compound, system, theory, remark, result
an adlayer of CHC on Ni-terminated δ-Ni2Si(100) (axes b < a < c), 1.05 nm² cell, optB88-vdW//rev-vdW-DF2, not checked against measurements, "mean formation energy per adsorbate (6.7 per nm², against CH4(g) and H2(g)) 3.56 eV; mean formation energy per adsorbate (7.6 per nm², against CH4(g) and H2(g)) 3.61 eV"
NH2 adlayer on Si-terminated TiSi2 (C54) (111), 1.36 nm² surface supercell, r2SCAN+rVV10//rev-vdW-DF2, not checked against measurements; the surface itself rearranges, "mean formation energy per adsorbate (2.9 per nm², against NH3(g) and H2(g)) -0.81 eV; mean formation energy per adsorbate (5.9 per nm², against NH3(g) and H2(g)) -0.77 eV; mean formation energy per adsorbate (10.3 per nm², against NH3(g) and H2(g)) -0.56 eV"
atomic O adlayer on Si-terminated Mo3Si(110), 1.35 nm² surface supercell, RPBE//rev-vdW-DF2, not checked against measurements; the surface itself rearranges, "mean formation energy per adsorbate (11.8 per nm², against O2(g)) -2.76 eV; mean formation energy per adsorbate (14.8 per nm², against O2(g)) -2.67 eV; mean formation energy per adsorbate (16.3 per nm², against O2(g)) -2.57 eV; mean formation energy per adsorbate (20.7 per nm², against O2(g)) -2.32 eV"
an adlayer of RhCp on Rh(111), 1.57 nm² cell, optB88-vdW//rev-vdW-DF2, not checked against measurements, "mean formation energy per adsorbate (0.6 per nm², against Rh(s), CH4(g) and H2(g)) 4.99 eV; mean formation energy per adsorbate (1.9 per nm², against Rh(s), CH4(g) and H2(g)) 4.94 eV; mean formation energy per adsorbate (2.5 per nm², against Rh(s), CH4(g) and H2(g)) 4.95 eV; mean formation energy per adsorbate (3.2 per nm², against Rh(s), CH4(g) and H2(g)) 5.04 eV; mean formation energy per adsorbate (3.8 per nm², against Rh(s), CH4(g) and H2(g)) 5.08 eV; mean formation energy per adsorbate (4.5 per nm², against Rh(s), CH4(g) and H2(g)) 5.16 eV"
atomic I adlayer on Al-terminated NiAl(100), 1.0 nm² surface supercell, optB88-vdW//rev-vdW-DF2, not checked against measurements, "mean formation energy per adsorbate (7.0 per nm², against I2(g)) -2.05 eV; mean formation energy per adsorbate (8.0 per nm², against I2(g)) -1.78 eV; mean formation energy per adsorbate (9.0 per nm², against I2(g)) -1.54 eV"
N adatom layer on N/Ti-terminated TiN(100), 1.07 nm² surface supercell, rev-vdW-DF2, not checked against measurements, "mean formation energy per adsorbate (0.9 per nm², against N2(g)) 1.00 eV"
atomic fluorine adsorbed as a layer on Co/Si-terminated CoSi(100), 1.17 nm² surface supercell, r2SCAN+rVV10//rev-vdW-DF2, not checked against measurements; the slab's lower magnetic state isn't used, "mean formation energy per adsorbate (0.9 per nm², against F2(g)) -4.08 eV; mean formation energy per adsorbate (2.6 per nm², against F2(g)) -4.07 eV; mean formation energy per adsorbate (5.1 per nm², against F2(g)) -4.00 eV"
adlayer of atomic H on Al/Cu-terminated θ-CuAl2(101), 1.41 nm² surface supercell, rev-vdW-DF2, not checked against measurements, "mean formation energy per adsorbate (0.7 per nm², against H2(g)) -0.25 eV; mean formation energy per adsorbate (4.3 per nm², against H2(g)) -0.26 eV; mean formation energy per adsorbate (6.4 per nm², against H2(g)) -0.17 eV; mean formation energy per adsorbate (21.3 per nm², against H2(g)) 0.00 eV"
an adlayer of N(CH3)2 on Sc/Si-terminated ScSi(010) (axes c < a < b), 1.16 nm² cell, r2SCAN+rVV10//rev-vdW-DF2, not checked against measurements, "mean formation energy per adsorbate (0.9 per nm², against CH4(g), NH3(g) and H2(g)) 0.93 eV; mean formation energy per adsorbate (1.7 per nm², against CH4(g), NH3(g) and H2(g)) 0.93 eV; mean formation energy per adsorbate (2.6 per nm², against CH4(g), NH3(g) and H2(g)) 0.93 eV; mean formation energy per adsorbate (3.4 per nm², against CH4(g), NH3(g) and H2(g)) 0.93 eV; mean formation energy per adsorbate (5.2 per nm², against CH4(g), NH3(g) and H2(g)) 1.00 eV"
H adlayer on the Mo(321) surface, 1.11 nm² surface supercell, RPBE//rev-vdW-DF2, -, "mean formation energy per adsorbate (0.9 per nm², against H2(g)) -0.69 eV; mean formation energy per adsorbate (2.7 per nm², against H2(g)) -0.64 eV; mean formation energy per adsorbate (5.4 per nm², against H2(g)) -0.64 eV; mean formation energy per adsorbate (8.1 per nm², against H2(g)) -0.63 eV; mean formation energy per adsorbate (10.8 per nm², against H2(g)) -0.61 eV; mean formation energy per adsorbate (13.5 per nm², against H2(g)) -0.54 eV"
"O-adatom-covered HfSi(210) (Si-terminated, axes b < c < a)", 1.07 nm² surface supercell, rev-vdW-DF2, not checked against measurements, "mean formation energy per adsorbate (0.9 per nm², against O2(g)) -4.20 eV; mean formation energy per adsorbate (3.7 per nm², against O2(g)) -4.13 eV; mean formation energy per adsorbate (5.6 per nm², against O2(g)) -4.10 eV; mean formation energy per adsorbate (7.5 per nm², against O2(g)) -4.08 eV; mean formation energy per adsorbate (9.4 per nm², against O2(g)) -4.05 eV; mean formation energy per adsorbate (11.2 per nm², against O2(g)) -4.02 eV"
adsorbed layer of chlorine atoms on the Si termination of hexagonal-phase MoSi2(10-11), 1.07 nm² surface supercell, r2SCAN+rVV10//rev-vdW-DF2, not checked against measurements; the surface itself rearranges, "mean formation energy per adsorbate (5.6 per nm², against Cl2(g)) -2.15 eV; mean formation energy per adsorbate (7.5 per nm², against Cl2(g)) -2.07 eV; mean formation energy per adsorbate (9.4 per nm², against Cl2(g)) -1.93 eV"
an adlayer of atomic C on Ru(10-15), 1.35 nm² cell, r2SCAN+rVV10//rev-vdW-DF2, -, "mean formation energy per adsorbate (0.7 per nm², against CH4(g) and H2(g)) 1.09 eV; mean formation energy per adsorbate (3.0 per nm², against CH4(g) and H2(g)) 1.20 eV"
CH3C(ads) on Ir(211), 1.09 nm² surface supercell, optB88-vdW//rev-vdW-DF2, "a forced packing, past saturation", "mean formation energy per adsorbate (12.8 per nm², against CH4(g) and H2(g)) 2.16 eV"
Al-terminated Al3Ti(110) with an adlayer of CH3C, 1.4 nm² surface supercell, optB88-vdW//rev-vdW-DF2, not checked against measurements, "mean formation energy per adsorbate (0.7 per nm², against CH4(g) and H2(g)) 1.82 eV; mean formation energy per adsorbate (2.9 per nm², against CH4(g) and H2(g)) 1.86 eV; mean formation energy per adsorbate (4.3 per nm², against CH4(g) and H2(g)) 1.92 eV; mean formation energy per adsorbate (5.0 per nm², against CH4(g) and H2(g)) 1.99 eV"
C5H5 adsorbed on the Al/Ir-terminated IrAl(110) surface, 1.02 nm² surface supercell, r2SCAN+rVV10//rev-vdW-DF2, "not checked against measurements; a forced packing, past saturation", "mean formation energy per adsorbate (4.9 per nm², against CH4(g) and H2(g)) 6.58 eV"
an adlayer of Al(CH3) on Al/Co-terminated CoAl(110), 0.91 nm² cell, optB88-vdW//rev-vdW-DF2, "not checked against measurements; at best metastable in rev-vdW-DF2; a forced packing, past saturation", "mean formation energy per adsorbate (11.0 per nm², against Al(s), CH4(g) and H2(g)) -0.08 eV"
"CHC/IrSi(011), Si-terminated (axes b < a < c)", 1.57 nm² surface supercell, optB88-vdW//rev-vdW-DF2, "not checked against measurements; the surface itself rearranges; a forced packing, past saturation", "mean formation energy per adsorbate (12.7 per nm², against CH4(g) and H2(g)) 4.16 eV"
P adlayer on the Pt(111) surface, 1.29 nm² surface supercell, RPBE//rev-vdW-DF2, "the surface itself rearranges; may be far too high, as forms that rebuild the surface were set aside", "mean formation energy per adsorbate (14.8 per nm², against PH3(g) and H2(g)) -0.40 eV"
atomic O adlayer on Si-terminated TaSi2(10-12), 1.53 nm² surface supercell, optB88-vdW//rev-vdW-DF2, not checked against measurements; the surface itself rearranges, "mean formation energy per adsorbate (13.8 per nm², against O2(g)) -3.94 eV; mean formation energy per adsorbate (15.7 per nm², against O2(g)) -3.89 eV"
C5H5 overlayer on Si-terminated NbSi2(10-12), 1.53 nm² surface supercell, r2SCAN+rVV10//rev-vdW-DF2, not checked against measurements, "mean formation energy per adsorbate (0.7 per nm², against CH4(g) and H2(g)) 5.72 eV; mean formation energy per adsorbate (1.3 per nm², against CH4(g) and H2(g)) 5.79 eV; mean formation energy per adsorbate (2.0 per nm², against CH4(g) and H2(g)) 5.89 eV; mean formation energy per adsorbate (2.6 per nm², against CH4(g) and H2(g)) 6.03 eV; mean formation energy per adsorbate (3.3 per nm², against CH4(g) and H2(g)) 6.08 eV; mean formation energy per adsorbate (3.9 per nm², against CH4(g) and H2(g)) 6.21 eV"
Al-terminated Al3Ta(110) with an adlayer of NH2, 1.4 nm² surface supercell, r2SCAN+rVV10//rev-vdW-DF2, not checked against measurements; the surface itself rearranges, "mean formation energy per adsorbate (8.6 per nm², against NH3(g) and H2(g)) -0.88 eV; mean formation energy per adsorbate (11.5 per nm², against NH3(g) and H2(g)) -0.78 eV; mean formation energy per adsorbate (12.9 per nm², against NH3(g) and H2(g)) -0.70 eV"
Si adlayer on the Cu(111) surface, 0.9 nm² surface supercell, r2SCAN+rVV10//rev-vdW-DF2, at best metastable in rev-vdW-DF2, "mean formation energy per adsorbate (15.5 per nm², against SiH4(g) and H2(g)) -0.26 eV; mean formation energy per adsorbate (16.6 per nm², against SiH4(g) and H2(g)) -0.17 eV; mean formation energy per adsorbate (17.7 per nm², against SiH4(g) and H2(g)) -0.08 eV"
"NH/Al3Sc(111), Al/Sc-terminated surface", 1.16 nm² surface supercell, optB88-vdW//rev-vdW-DF2, not checked against measurements; lies above a mixture of thinner and denser layers in rev-vdW-DF2, "mean formation energy per adsorbate (8.6 per nm², against NH3(g) and H2(g)) -1.29 eV; mean formation energy per adsorbate (12.1 per nm², against NH3(g) and H2(g)) -1.20 eV"
an adlayer of atomic N on Si-terminated MnP-type RhSi(011) (axes b < a < c), 1.58 nm² cell, rev-vdW-DF2, "not checked against measurements; the surface itself rearranges; at best metastable in rev-vdW-DF2; may be far too high, as forms that rebuild the surface were set aside", "mean formation energy per adsorbate (12.6 per nm², against N2(g)) 0.61 eV"
adlayer of RuCp on Al-terminated RuAl(100), 1.61 nm² surface supercell, RPBE//rev-vdW-DF2, not checked against measurements, "mean formation energy per adsorbate (0.6 per nm², against Ru(s), CH4(g) and H2(g)) 5.66 eV; mean formation energy per adsorbate (1.2 per nm², against Ru(s), CH4(g) and H2(g)) 5.65 eV; mean formation energy per adsorbate (1.9 per nm², against Ru(s), CH4(g) and H2(g)) 5.68 eV; mean formation energy per adsorbate (2.5 per nm², against Ru(s), CH4(g) and H2(g)) 5.79 eV; mean formation energy per adsorbate (3.1 per nm², against Ru(s), CH4(g) and H2(g)) 6.01 eV; mean formation energy per adsorbate (3.7 per nm², against Ru(s), CH4(g) and H2(g)) 6.29 eV"
atomic hydrogen adsorbed as a layer on Ni/Si-terminated NiSi(111), 1.16 nm² surface supercell, rev-vdW-DF2, not checked against measurements, "mean formation energy per adsorbate (18.1 per nm², against H2(g)) -0.04 eV"
adlayer of HfCp on Hf/N-terminated HfN(100), 1.03 nm² surface supercell, optB88-vdW//rev-vdW-DF2, not checked against measurements, "mean formation energy per adsorbate (1.0 per nm², against Hf(s), CH4(g) and H2(g)) 5.06 eV; mean formation energy per adsorbate (3.9 per nm², against Hf(s), CH4(g) and H2(g)) 3.89 eV"
an adlayer of NH2 on Co/Si-terminated CoSi2(110), 1.21 nm² cell, rev-vdW-DF2, not checked against measurements, "mean formation energy per adsorbate (13.2 per nm², against NH3(g) and H2(g)) -0.28 eV"
N adlayer on the Co(0001) surface, 0.85 nm² surface supercell, r2SCAN+rVV10//rev-vdW-DF2, not checked against measurements, "mean formation energy per adsorbate (1.2 per nm², against N2(g)) -0.17 eV"
"F-adatom-covered TiSi(210) (Si-terminated, axes b < c < a)", 0.97 nm² surface supercell, optB88-vdW//rev-vdW-DF2, not checked against measurements; lies above a mixture of thinner and denser layers in rev-vdW-DF2, "mean formation energy per adsorbate (6.2 per nm², against F2(g)) -3.96 eV; mean formation energy per adsorbate (8.2 per nm², against F2(g)) -3.87 eV; mean formation energy per adsorbate (10.3 per nm², against F2(g)) -3.82 eV; mean formation energy per adsorbate (12.3 per nm², against F2(g)) -3.79 eV"
"atomic I overlayer on Si-terminated PtSi(011), with axes b < a < c", 1.58 nm² surface supercell, r2SCAN+rVV10//rev-vdW-DF2, not checked against measurements, "mean formation energy per adsorbate (7.6 per nm², against I2(g)) -1.37 eV; mean formation energy per adsorbate (10.1 per nm², against I2(g)) -0.85 eV"